Simulation summary

intermediate of the gas-phase oxidative addition Rh(acac) + H2 → RhH2(acac), triplet, with both the old and the new bonds; acac: acetylacetonate; ωB97M-V//ωB97X-D3(BJ) (remark: not checked against measurements; a ground state's spin is unsure); enthalpy minus the summed enthalpies of the isolated reactants, all at 298 K: -73.0 kJ mol⁻¹
intermediate of the gas-phase reaction Al(CH3CH(CH3)O)(CH3)2 + Si(NH2)4 → Al(CH3)2(NH2) + Si(NH2)3(OCH(CH3)2), singlet, with both the old and the new bonds; second reactant: a molecular model of an amino group; surface modeled: silicon nitride; r²SCAN-D4//ωB97X-D3(BJ) (remark: not checked against measurements); enthalpy minus the summed enthalpies of the isolated reactants, all at 298 K: -85.6 kJ mol⁻¹